Relaxed structures from a DFT study of interstitial O near the interface of SiO2 on the polar faces of 4H-SiC

They can include metastable forms and reference structures, such as a clean host or a free molecule. Learned potentials proposed many of the starting structures, and made any amorphous part.

A periodic cell (C91H8O64Si120, charge +1, net moment 1 μB), relaxed in r2SCAN:
283
Lattice="11.0972 0 0 -0.4268 11.089 0 -0.8096 0.6209 25.9901" pbc="T T T"
C 4.061 4.648 0.533
C 7.998 1.075 0.709
C 4.957 1.658 0.662
C 6.194 6.889 0.668
C 8.316 9.058 0.689
C 2.357 10.562 0.75
C 10.887 0.129 0.761
C 1.91 2.394 0.787
C 10.051 3.072 0.792
C 7.059 3.917 0.759
C 1.024 5.304 0.795
C 9.245 6.087 0.789
C 3.185 7.573 0.831
C 0.227 8.304 0.814
C 5.337 9.832 0.783
Si 6.623 2.2 1.337
Si 3.647 2.911 1.258
Si 5.756 5.154 1.275
Si 2.783 5.814 1.331
Si 7.894 7.349 1.324
Si 7.067 10.347 1.256
Si 1.49 0.669 1.387
Si 0.631 3.584 1.422
Si 8.769 4.34 1.372
Si 4.932 8.102 1.352
Si 1.915 8.846 1.399
Si 10.017 9.52 1.375
Si 4.066 11.058 1.363
Si 9.664 1.384 1.488
Si -0.182 6.608 1.458
C 6.622 2.164 3.229
C 3.641 2.904 3.186
C 5.752 5.125 3.188
C 2.775 5.824 3.229
C 7.906 7.329 3.217
C 4.905 8.077 3.233
C 7.061 10.325 3.184
C 4.061 11.043 3.246
C 1.495 0.672 3.27
C 9.626 1.397 3.327
C 0.642 3.611 3.294
C 8.761 4.372 3.252
C -0.19 6.582 3.307
C 1.927 8.819 3.274
C 10.027 9.532 3.261
Si 5.334 3.399 3.846
Si 7.461 5.606 3.848
Si 6.62 8.583 3.837
Si 6.196 0.442 3.86
Si 3.209 1.184 3.87
Si 0.23 1.898 3.933
Si 8.322 2.646 3.886
Si 2.36 4.114 3.877
Si 10.466 4.853 3.905
Si 4.48 6.346 3.855
Si 1.52 7.081 3.893
Si 9.605 7.817 3.893
Si 3.634 9.319 3.883
Si 0.638 10.039 3.904
Si 8.748 10.763 3.898
C 5.332 3.388 5.749
C 7.461 5.603 5.744
C 6.612 8.573 5.738
C 6.189 0.425 5.755
C 3.203 1.175 5.772
C 0.217 1.899 5.806
C 8.316 2.64 5.77
C 2.359 4.12 5.772
C 10.46 4.856 5.782
C 4.478 6.349 5.751
C 1.511 7.08 5.777
C 9.602 7.814 5.776
C 3.629 9.309 5.775
C 0.637 10.037 5.792
C 8.742 10.762 5.781
Si 1.499 0.674 6.42
Si 9.595 1.401 6.395
Si 6.606 2.144 6.384
Si 3.635 2.892 6.407
Si 0.653 3.629 6.403
Si 8.744 4.367 6.381
Si 5.752 5.114 6.375
Si 2.782 5.846 6.405
Si -0.201 6.584 6.389
Si 7.883 7.332 6.371
Si 4.907 8.072 6.387
Si 1.926 8.805 6.41
Si 10.026 9.538 6.411
Si 7.034 10.284 6.402
Si 4.058 11.031 6.403
C 7.872 7.337 8.246
C 1.49 0.677 8.305
C 9.586 1.397 8.267
C 6.593 2.132 8.267
C 3.628 2.89 8.302
C 0.652 3.633 8.277
C 8.74 4.363 8.258
C 5.74 5.116 8.256
C 2.772 5.847 8.298
C -0.203 6.587 8.261
C 4.9 8.07 8.278
C 1.919 8.804 8.295
C 10.021 9.542 8.292
C 7.025 10.286 8.293
C 4.048 11.027 8.298
Si 9.172 6.117 8.842
Si 7.885 0.922 8.929
Si 1.922 2.406 8.943
Si 10.047 3.111 8.868
Si 7.003 3.86 8.854
Si 4.047 4.612 8.937
Si 1.064 5.351 8.93
Si 6.176 6.834 8.904
Si 3.201 7.571 8.934
Si 0.208 8.306 8.917
Si 8.307 9.05 8.916
Si 5.321 9.788 8.936
Si 2.344 10.529 8.932
Si -0.654 11.271 8.923
Si 4.897 1.655 8.957
C 10.053 3.098 10.728
C 6.986 3.851 10.703
C 9.164 6.122 10.688
C 7.881 0.926 10.837
C 1.912 2.415 10.843
C 4.042 4.614 10.84
C 1.055 5.348 10.835
C 6.169 6.833 10.798
C 3.196 7.572 10.835
C 0.195 8.3 10.803
C 8.299 9.048 10.806
C 5.313 9.787 10.836
C 2.33 10.529 10.814
C -0.666 11.28 10.811
C 4.885 1.654 10.882
Si 8.731 4.36 11.125
Si 1.473 0.682 11.427
Si 5.773 5.098 11.414
Si -0.258 6.566 11.417
Si 7.882 7.303 11.407
Si 1.896 8.805 11.436
Si 10.013 9.548 11.414
Si 9.586 1.431 11.475
Si 6.607 2.168 11.474
Si 3.603 2.907 11.521
Si 0.604 3.628 11.477
Si 2.765 5.849 11.477
Si 4.901 8.065 11.483
Si 7.022 10.284 11.455
Si 4.022 11.002 11.496
C 8.738 4.337 12.848
C 1.474 0.68 13.278
C 5.815 5.081 13.291
C -0.289 6.535 13.314
C 7.898 7.271 13.297
C 1.872 8.799 13.303
C 10.013 9.56 13.279
C 7.019 10.278 13.335
C 9.581 1.453 13.447
C 6.617 2.175 13.406
C 0.561 3.627 13.42
C 2.779 5.86 13.38
C 4.912 8.055 13.419
C 4.014 10.979 13.409
C 3.58 2.923 13.476
Si 7.633 5.44 13.825
Si 8.351 2.881 13.911
Si 10.192 4.796 13.877
Si 4.548 6.3 13.949
Si 1.414 7.077 13.916
Si 9.591 7.818 13.866
Si 0.612 10.049 13.902
Si 8.724 10.778 13.95
Si 6.163 0.421 13.977
Si 3.16 1.149 13.976
Si 0.221 1.877 14.009
Si 5.343 3.413 13.987
Si 6.653 8.527 13.973
Si 3.546 9.216 14.05
Si 2.238 4.196 14.064
C 8.717 4.412 15.174
H 1.241 7.156 15.359
O 9.527 7.948 15.494
O 0.66 10.22 15.544
O 6.042 0.384 15.586
O 2.953 1.031 15.603
O 5.496 3.624 15.616
O 4.775 6.163 15.576
O 6.968 8.56 15.602
O 8.72 10.516 15.579
O 0.423 1.669 15.666
O 1.959 4.473 15.674
O 3.292 8.93 15.657
Si 8.463 9.003 16.139
Si 1.525 0.554 16.23
H 8.697 4.455 16.26
Si 5.155 4.909 16.546
Si 6.198 0.716 17.146
H 10.384 1.741 17.12
Si 2.356 5.117 17.12
O 2.386 6.733 17.105
Si 3.015 8.232 17.116
O 7.428 1.754 17.283
O 3.841 4.558 17.417
O 4.863 1.44 17.715
O 6.236 5.267 17.684
O 8.695 8.932 17.704
O 1.642 0.43 17.825
O 4.47 8.166 17.792
O 6.036 10.38 17.884
O 9.978 1.503 17.965
O 2.015 9.095 18.05
O 1.462 4.558 18.346
Si 8.564 2.136 18.368
O 8.678 3.757 18.497
Si 5.512 9.04 18.641
O 8.89 6.449 18.705
Si 8.299 7.945 18.915
Si 1.411 10.319 18.923
O 6.69 8.002 19.011
Si 4.498 2.183 19.111
O 2.921 2.517 19.192
Si 5.824 5.013 19.275
O 5.406 3.462 19.415
Si 8.645 5.042 19.488
O -0.052 10.042 19.538
Si 1.833 3.613 19.63
O 8.08 1.451 19.754
H 4.78 5.915 19.751
O 4.791 9.522 19.993
O 0.452 2.946 20.16
O 7.174 5.183 20.153
O 8.907 8.6 20.238
O 2.425 10.622 20.177
O 4.898 1.128 20.258
O 9.734 4.821 20.654
Si 9.981 9.701 20.704
Si 3.988 10.741 20.662
O 2.46 4.451 20.897
Si 8.586 1.155 21.253
Si -0.577 3.547 21.278
O 9.171 10.977 21.271
O 0.942 6.454 21.456
O 9.449 2.442 21.733
O -0.304 8.969 21.88
Si 1.613 5.119 22.112
O 7.273 0.937 22.189
O 4.458 10.681 22.216
Si 0.36 7.623 22.412
O 0.373 4.111 22.486
O 1.767 8.167 22.996
Si 5.574 11.512 23.068
O -0.799 6.879 23.299
O 2.439 5.468 23.473
O 5.182 1.546 23.876
O 8.982 4.53 24.116
O 4.277 8.548 24.094
Si 2.691 8.759 24.126
O 2.511 10.34 24.213
O 9.844 2.077 24.329
O 4.17 3.777 24.263
O 4.931 6.131 24.282
O 6.845 8.215 24.309
O 8.745 10.431 24.317
O 6.182 10.63 24.273
O 0.038 11.234 24.333
O 2.571 1.734 24.433
Si 9.792 5.925 24.488
Si 3.596 5.228 24.604
Si 4.072 2.272 24.767
Si 5.399 7.599 24.777
Si 7.374 9.698 24.815
Si 1.531 11.398 24.896
Si 9.678 11.659 24.881
Si 8.875 3.173 25.039
O 7.505 2.184 25.306
O 0.067 5.677 25.357
O 8.737 6.815 25.361
O 2.097 7.977 25.418
H 1.014 3.041 25.684
H 6.27 4.516 25.653
H -0.582 8.877 25.709
H 4.492 10.456 25.682

A periodic cell (C91H8O64Si120, charge -1, net moment 1 μB), relaxed in r2SCAN:
283
Lattice="11.0972 0 0 -0.4268 11.089 0 -0.8096 0.6209 25.9901" pbc="T T T"
C 4.036 4.674 0.538
C 3.145 7.679 0.625
C 0.94 5.342 0.728
C 6.13 6.888 0.706
C 8.243 9.092 0.69
C 2.296 10.625 0.686
C 10.829 0.168 0.762
C 7.92 1.091 0.763
C 1.87 2.437 0.769
C 9.981 3.095 0.79
C 7.024 3.942 0.812
C 9.161 6.122 0.807
C 0.161 8.342 0.788
C 5.319 9.806 0.838
C 4.896 1.775 1.087
Si 2.728 5.907 1.161
Si 4.029 11.097 1.232
Si 1.46 0.694 1.348
Si 3.576 2.982 1.321
Si 5.718 5.165 1.315
Si 7.826 7.375 1.335
Si 1.878 8.905 1.298
Si 7.007 10.364 1.305
Si 6.601 2.247 1.428
Si 0.578 3.619 1.382
Si 8.723 4.371 1.399
Si -0.246 6.642 1.421
Si 4.853 8.111 1.355
Si 9.961 9.555 1.357
Si 9.611 1.404 1.497
C 2.726 5.883 3.132
C 3.576 2.958 3.241
C 5.708 5.145 3.217
C 7.855 7.359 3.23
C 4.855 8.093 3.24
C 1.887 8.852 3.213
C 7.02 10.351 3.219
C 4.018 11.055 3.235
C 1.456 0.707 3.251
C 9.588 1.427 3.34
C 6.602 2.198 3.309
C 0.596 3.649 3.269
C 8.722 4.399 3.277
C -0.241 6.614 3.282
C 9.98 9.562 3.252
Si 4.425 6.372 3.835
Si 1.48 7.123 3.836
Si 6.569 8.606 3.84
Si 6.137 0.459 3.865
Si 3.178 1.198 3.851
Si 0.202 1.928 3.915
Si 8.298 2.673 3.919
Si 5.29 3.422 3.871
Si 2.307 4.174 3.851
Si 10.429 4.887 3.891
Si 7.42 5.633 3.858
Si 9.563 7.846 3.878
Si 3.589 9.352 3.856
Si 0.606 10.067 3.864
Si 8.712 10.789 3.903
C 4.437 6.367 5.745
C 1.478 7.107 5.746
C 6.576 8.593 5.746
C 6.156 0.445 5.77
C 3.171 1.199 5.77
C 0.191 1.928 5.8
C 8.295 2.665 5.798
C 5.3 3.411 5.771
C 2.319 4.163 5.761
C 10.429 4.883 5.777
C 7.428 5.626 5.757
C 9.57 7.839 5.771
C 3.592 9.328 5.768
C 0.608 10.06 5.772
C 8.714 10.786 5.789
Si 1.472 0.696 6.402
Si 9.573 1.424 6.395
Si 6.576 2.164 6.386
Si 3.595 2.92 6.392
Si 0.623 3.659 6.39
Si 8.717 4.394 6.383
Si 5.716 5.139 6.372
Si 2.744 5.878 6.391
Si -0.229 6.611 6.37
Si 7.852 7.357 6.366
Si 4.868 8.094 6.373
Si 1.895 8.829 6.386
Si 10.001 9.562 6.397
Si 7.002 10.307 6.398
Si 4.023 11.051 6.391
C 7.855 7.355 8.248
C 1.469 0.693 8.3
C 9.57 1.413 8.272
C 6.574 2.15 8.274
C 3.602 2.909 8.298
C 0.631 3.651 8.273
C 8.722 4.383 8.265
C 5.718 5.135 8.26
C 2.748 5.868 8.293
C -0.222 6.606 8.254
C 4.878 8.086 8.276
C 1.897 8.82 8.286
C 10.003 9.558 8.289
C 7.007 10.302 8.297
C 4.026 11.042 8.297
Si 6.984 3.88 8.849
Si 9.155 6.137 8.837
Si 7.867 0.938 8.923
Si 4.874 1.673 8.944
Si 1.9 2.422 8.931
Si 10.03 3.128 8.862
Si 4.024 4.631 8.925
Si 1.043 5.369 8.918
Si 6.156 6.854 8.896
Si 3.18 7.589 8.923
Si 0.19 8.323 8.906
Si 8.29 9.068 8.908
Si 5.301 9.805 8.927
Si 2.323 10.544 8.919
Si -0.671 11.287 8.915
C 10.045 3.109 10.727
C 6.98 3.863 10.703
C 9.157 6.134 10.689
C 7.874 0.936 10.838
C 1.901 2.424 10.841
C 4.032 4.625 10.838
C 1.046 5.358 10.832
C 6.162 6.844 10.797
C 3.188 7.582 10.833
C 0.187 8.31 10.8
C 8.292 9.059 10.807
C 5.306 9.797 10.835
C 2.321 10.538 10.81
C -0.673 11.288 10.812
C 4.875 1.665 10.877
Si 8.727 4.369 11.117
Si 1.468 0.688 11.417
Si 5.766 5.106 11.401
Si -0.262 6.576 11.409
Si 7.878 7.313 11.4
Si 1.891 8.812 11.425
Si 10.008 9.556 11.407
Si 7.018 10.29 11.449
Si 9.582 1.438 11.465
Si 6.601 2.175 11.461
Si 3.596 2.913 11.508
Si 0.598 3.636 11.466
Si 2.759 5.858 11.467
Si 4.899 8.072 11.472
Si 4.017 11.01 11.482
C 8.736 4.346 12.843
C 1.477 0.682 13.275
C 5.813 5.084 13.284
C -0.287 6.541 13.313
C 7.899 7.277 13.299
C 1.875 8.802 13.299
C 10.014 9.565 13.279
C 7.022 10.282 13.339
C 6.619 2.178 13.397
C 0.562 3.634 13.422
C 2.78 5.865 13.38
C 4.92 8.056 13.417
C 4.018 10.984 13.403
C 9.584 1.459 13.452
C 3.581 2.924 13.474
Si 7.633 5.445 13.816
Si 8.353 2.885 13.9
Si 10.193 4.801 13.868
Si 4.554 6.299 13.941
Si 1.418 7.08 13.912
Si 9.595 7.821 13.861
Si 0.616 10.049 13.893
Si 8.728 10.781 13.95
Si 6.168 0.424 13.967
Si 3.165 1.148 13.971
Si 0.23 1.879 14.001
Si 5.347 3.413 13.972
Si 6.662 8.531 13.978
Si 3.557 9.217 14.029
Si 2.246 4.196 14.055
C 8.717 4.416 15.168
H 1.254 7.158 15.359
O 9.543 7.947 15.494
O 0.669 10.208 15.541
O 6.055 0.387 15.581
O 2.97 1.013 15.605
O 5.516 3.609 15.604
O 4.794 6.145 15.573
O 6.992 8.562 15.613
O 3.327 8.919 15.639
O 8.734 10.516 15.584
O 0.458 1.665 15.66
O 1.995 4.457 15.677
Si 1.544 0.533 16.234
Si 8.49 9.003 16.152
H 8.696 4.457 16.254
Si 5.191 4.891 16.538
H 10.446 1.79 16.996
Si 6.239 0.705 17.138
Si 2.405 5.094 17.119
O 2.447 6.711 17.102
Si 3.116 8.194 17.088
O 7.472 1.739 17.275
O 3.888 4.535 17.425
O 4.906 1.428 17.723
O 6.281 5.232 17.675
O 4.604 8.093 17.699
O 8.761 8.931 17.719
O 1.239 11.463 17.831
O 10.065 1.542 17.851
O 6.091 10.363 17.865
O 2.168 9.076 18.05
Si 8.65 2.114 18.32
O 1.518 4.531 18.348
O 8.726 3.735 18.487
Si 5.589 8.998 18.594
O 8.959 6.434 18.689
Si 8.405 7.94 18.945
Si 1.498 10.262 18.921
O 6.792 8.02 19.046
Si 4.574 2.14 19.144
O 3.013 2.533 19.271
Si 5.897 4.967 19.271
O 5.508 3.408 19.434
Si 8.72 5.024 19.472
O 0.084 9.864 19.572
O 8.259 1.357 19.689
Si 1.898 3.627 19.661
H 4.845 5.856 19.754
O 4.769 9.431 19.895
O 7.25 5.17 20.138
O 4.987 1.036 20.24
O 0.536 2.923 20.178
O 2.476 10.613 20.179
O 9.06 8.518 20.29
O 9.826 4.801 20.618
Si 4.041 10.651 20.639
Si -0.939 9.593 20.795
O 2.454 4.55 20.897
Si 8.757 1.065 21.194
O 9.39 10.935 21.246
Si -0.505 3.528 21.282
O 9.523 2.405 21.691
O 1.089 6.594 21.786
O 7.431 0.724 22.047
O -0.152 8.934 22.042
Si 1.667 5.135 22.202
O 4.569 10.494 22.161
O 0.399 4.137 22.492
Si 0.222 7.55 22.771
Si 5.64 11.511 22.874
O 5.215 1.781 23.08
O 9.948 6.76 23.177
O 2.383 1.646 23.527
O 2.571 5.314 23.524
Si 3.906 2.033 23.998
O 8.757 4.494 24.106
O 1.139 7.771 24.084
O 2.194 10.055 24.17
O 9.691 2.081 24.319
O 5.049 5.969 24.345
O 3.88 8.17 24.265
O 6.571 8.371 24.284
O 8.665 10.458 24.33
O 6.102 10.847 24.275
O 0.023 11.358 24.365
O 4.125 3.545 24.484
Si 9.537 5.896 24.476
Si 3.694 5.076 24.676
Si 2.383 8.58 24.749
Si 1.661 11.489 24.721
Si 5.265 7.528 24.828
Si 7.235 9.805 24.823
Si 10.078 0.597 24.879
Si 8.731 3.158 25.058
O 3.808 0.942 25.182
O 7.354 2.215 25.346
O -0.154 5.672 25.296
O 8.5 6.81 25.338
H 1.013 3.087 25.659
H 6.238 4.507 25.71
H -0.678 8.922 25.682
H 4.524 10.391 25.74

A periodic cell (C91H8O64Si120, charge -1, net moment 1 μB), relaxed in r2SCAN:
283
Lattice="11.0972 0 0 -0.4268 11.089 0 -0.8096 0.6209 25.9901" pbc="T T T"
C 4.05 4.661 0.528
C 7.985 1.089 0.713
C 4.946 1.669 0.656
C 6.181 6.9 0.665
C 8.304 9.07 0.686
C 2.343 10.573 0.749
C 10.874 0.139 0.757
C 1.902 2.405 0.784
C 10.04 3.088 0.786
C 7.048 3.931 0.757
C 1.016 5.317 0.803
C 9.229 6.102 0.797
C 3.17 7.587 0.838
C 0.212 8.314 0.815
C 5.324 9.843 0.781
Si 6.611 2.213 1.34
Si 3.639 2.921 1.258
Si 5.745 5.162 1.277
Si 2.772 5.823 1.333
Si 7.882 7.356 1.324
Si 7.056 10.355 1.265
Si 1.475 0.682 1.389
Si 0.623 3.592 1.424
Si 8.759 4.353 1.369
Si 4.921 8.11 1.353
Si 1.899 8.852 1.402
Si 10.005 9.53 1.376
Si 4.056 11.069 1.361
Si 9.658 1.395 1.488
Si -0.195 6.612 1.457
C 6.607 2.174 3.226
C 3.628 2.911 3.185
C 8.749 4.378 3.249
C 5.739 5.135 3.188
C 2.765 5.831 3.228
C 7.892 7.337 3.217
C 4.891 8.086 3.233
C 7.046 10.329 3.187
C 4.048 11.052 3.243
C 1.482 0.679 3.27
C 9.611 1.407 3.325
C 0.628 3.621 3.293
C -0.203 6.592 3.306
C 1.912 8.827 3.274
C 10.012 9.543 3.261
Si 5.323 3.404 3.839
Si 7.45 5.612 3.845
Si 6.607 8.589 3.832
Si 6.188 0.447 3.856
Si 3.196 1.187 3.868
Si 0.216 1.905 3.922
Si 8.308 2.648 3.884
Si 2.346 4.119 3.873
Si 10.454 4.859 3.901
Si 4.468 6.354 3.851
Si 1.508 7.085 3.889
Si 9.592 7.822 3.888
Si 3.621 9.324 3.88
Si 0.626 10.044 3.9
Si 8.731 10.772 3.893
C 5.317 3.387 5.747
C 7.447 5.603 5.743
C 6.598 8.569 5.738
C 6.174 0.424 5.753
C 3.189 1.174 5.771
C 0.203 1.899 5.802
C 8.302 2.64 5.768
C 2.346 4.12 5.771
C 10.445 4.856 5.78
C 4.464 6.348 5.75
C 1.496 7.08 5.775
C 9.587 7.814 5.774
C 3.615 9.308 5.772
C 0.622 10.036 5.791
C 8.727 10.762 5.779
Si 1.484 0.674 6.414
Si 9.579 1.402 6.389
Si 6.591 2.145 6.379
Si 3.62 2.893 6.4
Si 0.638 3.631 6.396
Si 8.728 4.368 6.376
Si 5.738 5.115 6.369
Si 2.767 5.848 6.399
Si -0.217 6.585 6.383
Si 7.868 7.333 6.365
Si 4.892 8.073 6.381
Si 1.912 8.806 6.403
Si 10.01 9.539 6.404
Si 7.019 10.286 6.395
Si 4.043 11.031 6.397
C 7.861 7.341 8.245
C 1.477 0.682 8.303
C 9.574 1.402 8.265
C 6.58 2.137 8.267
C 3.615 2.894 8.301
C 0.639 3.637 8.274
C 8.727 4.367 8.258
C 5.728 5.12 8.255
C 2.759 5.85 8.295
C -0.217 6.593 8.26
C 4.887 8.075 8.277
C 1.906 8.808 8.293
C 10.008 9.547 8.29
C 7.013 10.289 8.29
C 4.035 11.032 8.296
Si 6.99 3.867 8.848
Si 9.158 6.123 8.837
Si 7.871 0.928 8.919
Si 4.883 1.661 8.949
Si 1.907 2.412 8.934
Si 10.033 3.117 8.861
Si 4.034 4.619 8.929
Si 1.049 5.357 8.919
Si 6.162 6.841 8.897
Si 3.187 7.576 8.924
Si 0.194 8.313 8.909
Si 8.293 9.056 8.907
Si 5.307 9.795 8.927
Si 2.329 10.535 8.923
Si -0.668 11.277 8.915
C 10.039 3.109 10.724
C 6.977 3.861 10.703
C 9.152 6.13 10.688
C 7.87 0.935 10.834
C 1.9 2.423 10.84
C 4.031 4.623 10.837
C 1.043 5.355 10.831
C 6.158 6.841 10.796
C 3.184 7.58 10.832
C 0.184 8.309 10.8
C 8.287 9.057 10.803
C 5.301 9.796 10.832
C 2.318 10.537 10.812
C -0.677 11.286 10.807
C 4.873 1.661 10.878
Si 8.722 4.366 11.121
Si 1.462 0.688 11.416
Si 5.763 5.103 11.405
Si -0.269 6.573 11.406
Si 7.873 7.311 11.398
Si 1.885 8.812 11.424
Si 10.003 9.555 11.403
Si 7.012 10.29 11.443
Si 9.579 1.438 11.461
Si 6.596 2.176 11.463
Si 3.594 2.913 11.507
Si 0.592 3.632 11.465
Si 2.755 5.855 11.464
Si 4.891 8.07 11.47
Si 4.012 11.009 11.482
C 8.723 4.345 12.847
C 1.462 0.684 13.274
C 5.8 5.088 13.29
C -0.302 6.541 13.309
C 7.885 7.278 13.294
C 1.86 8.803 13.299
C 10 9.567 13.276
C 7.006 10.285 13.331
C 9.568 1.46 13.441
C 6.604 2.182 13.402
C 0.548 3.633 13.417
C 2.765 5.865 13.374
C 4.899 8.061 13.415
C 4.002 10.985 13.404
C 3.567 2.928 13.471
Si 7.621 5.447 13.82
Si 8.34 2.883 13.906
Si 10.182 4.802 13.87
Si 4.534 6.305 13.934
Si 1.401 7.081 13.903
Si 9.58 7.822 13.853
Si 0.601 10.052 13.89
Si 8.712 10.786 13.937
Si 6.153 0.427 13.963
Si 3.148 1.154 13.963
Si 0.208 1.883 13.993
Si 5.33 3.418 13.972
Si 2.227 4.199 14.049
Si 6.64 8.532 13.96
Si 3.535 9.223 14.035
C 8.707 4.415 15.172
H 1.233 7.159 15.348
O 9.515 7.953 15.487
O 0.649 10.222 15.539
O 6.03 0.391 15.579
O 2.942 1.037 15.597
O 5.475 3.626 15.61
O 4.754 6.17 15.57
O 6.953 8.567 15.597
O 8.708 10.524 15.573
O 0.406 1.671 15.66
O 1.962 4.471 15.67
O 3.284 8.944 15.653
Si 8.45 9.009 16.122
Si 1.512 0.559 16.214
H 8.689 4.458 16.258
Si 5.143 4.915 16.53
Si 6.181 0.727 17.132
H 10.355 1.725 17.084
Si 2.351 5.124 17.107
O 2.376 6.74 17.102
Si 3.004 8.24 17.101
O 7.407 1.765 17.285
O 3.836 4.574 17.423
O 4.845 1.451 17.704
O 6.226 5.271 17.672
O 8.68 8.939 17.692
O 1.63 0.434 17.813
O 4.457 8.172 17.787
O 9.965 1.515 17.945
O 6.016 10.394 17.883
O 2.007 9.098 18.047
O 1.453 4.57 18.336
Si 8.552 2.141 18.361
O 8.665 3.761 18.502
Si 5.497 9.051 18.634
O 8.873 6.456 18.701
Si 8.287 7.955 18.902
Si 1.402 10.327 18.912
O 6.678 8.016 19.007
Si 4.483 2.191 19.1
O 2.907 2.527 19.188
Si 5.808 5.02 19.259
O 5.392 3.469 19.409
Si 8.63 5.049 19.485
O -0.059 10.048 19.534
Si 1.821 3.629 19.622
O 8.078 1.451 19.747
H 4.768 5.924 19.737
O 4.775 9.528 19.986
O 0.436 2.964 20.145
O 7.156 5.192 20.143
O 4.887 1.135 20.243
O 8.901 8.607 20.225
O 2.415 10.634 20.167
O 9.718 4.833 20.652
Si 9.975 9.704 20.702
Si 3.977 10.75 20.659
O 2.448 4.465 20.887
Si 8.575 1.159 21.251
Si -0.587 3.559 21.274
O 9.161 10.981 21.261
O 0.931 6.462 21.454
O 9.441 2.448 21.717
O -0.313 8.97 21.873
Si 1.608 5.13 22.113
O 7.257 0.946 22.174
O 4.452 10.694 22.207
Si 0.353 7.628 22.423
O 0.37 4.114 22.474
O 1.763 8.177 22.989
Si 5.561 11.528 23.073
O -0.805 6.885 23.299
O 2.434 5.478 23.465
O 5.162 1.568 23.855
O 8.988 4.539 24.1
O 4.261 8.563 24.089
Si 2.676 8.774 24.134
O 2.487 10.354 24.196
O 9.825 2.087 24.32
O 4.152 3.789 24.251
O 4.914 6.149 24.268
O 6.823 8.237 24.297
O 8.727 10.449 24.304
O 6.172 10.646 24.267
O 0.024 11.252 24.328
O 2.559 1.742 24.422
Si 9.784 5.935 24.503
Si 3.586 5.24 24.614
Si 4.057 2.286 24.773
Si 5.384 7.614 24.784
Si 7.362 9.712 24.823
Si 1.516 11.411 24.904
Si 9.663 11.673 24.888
Si 8.86 3.188 25.042
O 7.488 2.209 25.294
O 0.064 5.68 25.352
O 8.72 6.825 25.352
O 2.076 7.993 25.415
H 1.005 3.053 25.682
H 6.261 4.528 25.651
H -0.597 8.888 25.71
H 4.477 10.47 25.681
